Computed values

| Formula | Case | Theory | Remark | Reaction energy of the ligand's uptake [eV] |
|---|---|---|---|---|
| fluorinated wz-ZnO(10-10), 11.9 F nm⁻² | reaction Zn* + F* + CH3OH(g) → Zn(OCH3)* + HF(g) at a top Zn atom (originally bonded to 4 F and 1 O), in-plane supercell area: 1.34 nm2 | ωB97M-V//r2SCAN+rVV10 | not checked against measurements; the surface is metastable, as it has a lower form | -0.07 |
| δ-phase ZnCl2(100) | reaction Zn* + CH3CN(g) → Zn(CH3CN)* at a top Zn atom (originally bonded to 4 Cl), in-plane supercell area: 1.82 nm2 | RPBE//r2SCAN+rVV10 | not checked against measurements | 0.08 |
| fluorinated anatase TiO2(101) surface bearing 10.3 F per nm² | reaction Ti(CH3)* + F* + CH4(g) → Ti(CH3)2* + HF(g) at a top Ti atom (originally bonded to 4 O and 2 F), in-plane supercell area: 1.16 nm2 | RPBE//r2SCAN+rVV10 | not checked against measurements; a state may be metastable | 2.81 |
| fluorinated β-Ga2O3 (010) surface with an F coverage of 11.6 nm⁻² | reaction Ga(CH3)2* + F* + CH4(g) → Ga(CH3)3* + HF(g) at a top Ga atom (originally bonded to 3 F and 2 O), in-plane supercell area: 1.37 nm2 | RPBE//r2SCAN+rVV10 | not checked against measurements; a state may be metastable; the surface is metastable, as it has a lower form | 2.07 |
| (110) surface of ZnF2 | reaction Zn* + F* + HBr(g) → ZnBr* + HF(g) at a top Zn atom (originally bonded to 5 F), in-plane supercell area: 1.65 nm2 | HSE06-D3(BJ)//r2SCAN+rVV10 | not checked against measurements | -0.50 |
| clean SnO2(110) (rutile) | reaction Sn(CH3COO)3* + CH3COOH(g) → Sn(CH3COO)4* + H* (on O) at a top Sn atom (originally bonded to 5 O), in-plane supercell area: 1.29 nm2 | RPBE//r2SCAN+rVV10 | not checked against measurements; a state may be metastable; crowded by its periodic images; sensitive to the slab's thickness | 0.16 |
| (100) surface of LiF | reaction Li* + F* + SiI4(g) → LiI* + SiFI3(g) at a top Li atom (originally bonded to 5 F), in-plane supercell area: 1.18 nm2 | rev-vdW-DF2//r2SCAN+rVV10 | not checked against measurements | 0.07 |
| fluorinated α-Al2O3(0001) with 10.2 F/nm² | reaction Al(OCH3)* + F* + CH3OH(g) → Al(OCH3)2* + HF(g) at a top Al atom (originally bonded to 3 F and 3 O), rebuilt surface structure, A_cell = 1.37 nm² | RPBE//r2SCAN+rVV10 | not checked against measurements; the starting site has a lower form; the surface has many rebuilt forms, and lower ones may exist | 0.17 |
| (10-14) surface of MgCl2 | reaction Mg* + Cl* + HNMe2(g) → Mg(NMe2)* + HCl(g) at a top Mg atom (originally bonded to 5 Cl), in-plane supercell area: 1.56 nm2 | rev-vdW-DF2//r2SCAN+rVV10 | not checked against measurements | 1.04 |
| α-AlF3(01-12) with one extra AlF3 formula unit | reaction AlBr* + F* + SiBr4(g) → AlBr2* + SiFBr3(g) at the added Al atom (originally bonded to 5 F), in-plane supercell area: 1.92 nm2 | ωB97M-V//r2SCAN+rVV10 | not checked against measurements; a state may be metastable | -0.11 |
| bare monoclinic ZrO2(-111) | reaction Zr(OCH3)2* + CH3OH(g) → Zr(OCH3)3* + H* (on O) at a top Zr atom (originally bonded to 6 O), 1.33 nm² cell | RPBE//r2SCAN+rVV10 | not checked against measurements; a state may be metastable | 0.00 |
| β-ZrF4(-111) | reaction ZrBr2* + F* + SiBr4(g) → ZrBr3* + SiFBr3(g) at a top Zr atom (originally bonded to 6 F), 1.80 nm² cell | rev-vdW-DF2//r2SCAN+rVV10 | not checked against measurements; a state may be metastable | 0.01 |